First-principles data

## triclinic Ca₈La₈Mn₇Fe₈ZrO₄₈ [No. 1]
r²SCAN+U results
V/N: 11.5 A^3/atom

## rhombohedral Ca₃Bi₈MgSn₄O₂₄ [No. 146], ISPIN = 1
HSE06 results
V/N: 14.7 A^3/atom

## monoclinic NaBiCl₄ [No. 13]
r²SCAN results
V/N: 28.5 A^3/atom

## monoclinic HfSnO₄ [No. 13]
PBE0 results
V/N: 12.1 A^3/atom

## monoclinic CoSn(PO₄)₂ [No. 11]
r²SCAN+U results
V/N: 11.9 A^3/atom

## orthorhombic Bi₂SiO₅ [No. 36]
r²SCAN results
V/N: 14.0 A^3/atom

## orthorhombic MgGa₂SnN₄ [No. 31]
r²SCAN+rVV10 results
V/N: 12.5 A^3/atom

## triclinic Na₄WO₅ [No. 2]
r²SCAN results
V/N: 11.8 A^3/atom

## In15Ge16ReTe48 [C2]
r²SCAN+rVV10 results
V/N: 31.7 A^3/atom

## orthorhombic YTa₂N₄ [No. 63]
r²SCAN results
V/N: 11.7 A^3/atom

## tetragonal La₄Ru [No. 141]
PBEsol results
V/N: 32.3 A^3/atom

## tetragonal Be₁₅Ge₁₆SbP₃₂ [No. 81]
r²SCAN results
V/N: 17.9 A^3/atom